Calculated properties

DFT-PBEsol gives the band of the Zr-O stretch of OH bonded to Zr (the higher in wavenumber of 2 such; one mode per cell) at the reacting site before the step Zr-O-H* + Hf(NMe2)4 → Zr-O-Hf(NMe2)3* + HNMe2 (earlier: ZrCl4 binds at O-H and loses Cl as HCl, then H2O replaces the grafted group's Cl with OH, releasing HCl (three times)) on hydroxylated (101) face of α-cristobalite SiO2 with 4.9 OH nm⁻² present as single silanols (1.6 nm² surface cell) (remark: not checked against measurements; less sure, as it couples to atoms that were held) an IIR per cell (E ⊥ surface) of 77 km/mol.

DFT-PBEsol predicts that the band of the Si-O stretch of O bonded to two Al and Si (one mode per cell) at the reacting site after the step O-H* + SiMe2(NMe2)2 → O-SiMe2(NMe2)* + HNMe2 on hydroxylated α-Al2O3(0001) slab bearing 15.3 bridging OH per square nanometer of surface (1.4 nm² surface cell) (remark: not checked against measurements; the product may have lower forms; rough, from few k-points) has a sum of the two in-plane components of the infrared intensity per cell of 27 km/mol.

DFT-PBEsol gives the band of the symmetric C-H stretch of CH3 bonded to Ge (one mode per cell) at the reacting site after the step GeH3CH3(g) → GeH2CH3* + H* (at the two atoms of one dimer (bare Si and bare Si)) on bare silicon (001) surface with a 2×1 reconstruction (2.4 nm² surface cell) (remark: not checked against measurements; the product may have lower forms; rough, from few k-points) a sum of the two in-plane components of the infrared intensity per cell of 5.3 km/mol.

r²SCAN+rVV10 predicts that the band of the O-H stretch of hydrogen-bonded OH bonded to two Hf (3 modes per cell) at the reacting site before the step O-H* + TiCl4 → O-TiCl3* + HCl on OH-covered monoclinic HfO2(-111) (2.3 terminal OH nm⁻², 2.3 bridging OH nm⁻²) (1.3 nm² surface cell) (remark: not checked against measurements) has an IIR per cell (E ⊥ surface) of 110 km/mol.

DFT-PBEsol gives the band of the Al-O stretch of O bonded to Al and Mo (mixed with the antisymmetric Al-O stretch of O bonded to three Al; one mode per cell) at the reacting site after the step MoO2Cl2 → MoOCl2* + O* on bare Al(111) (1.1 nm² cell) (remark: not checked against measurements; the product may have lower forms) an IIR per cell (E ⊥ surface) of 0.0 km/mol.

DFT-PBEsol predicts that the band of the wag of CH2 bonded to C and Ir (mixed with the rock of CH3 bonded to C; one mode per cell) at the reacting site before the step Et* + H* → C2H6 (earlier: C2H6 dissociates at a bond to H) on pristine Ir(111) (1.0 nm² surface cell) (remark: not checked against measurements) has an IIR per cell (E ⊥ surface) of 3.1 km/mol.

r²SCAN+rVV10 predicts that the band of the N-H stretch of hydrogen-bonded NH bonded to two Si (one mode per cell) at the reacting site after the step N-H* + HfBr4 → N-HfBr3* + HBr on β-phase Si3N4 (0001) surface with areal densities of 6.0 NH2/nm² and 6.0 NH/nm² (1.5 nm² surface cell) (remark: not checked against measurements; the product may have lower forms) has an IIR per cell (E ⊥ surface) of 43 km/mol.

DFT-PBEsol predicts that the band of the rock of CH3 bonded to Si (mixed with the wag of SiH2 bonded to C and Si; 2 modes per cell) at the reacting site after the step SiH3CH3(g) → SiH2CH3* + H* (at the two atoms of one dimer (bare Si and bare Si)) on clean Si0.5Ge0.5(001)-2×1 (2.5 nm² surface cell) (remark: not checked against measurements; the product may have lower forms) has an IIR per cell (E ⊥ surface) of 100 km/mol.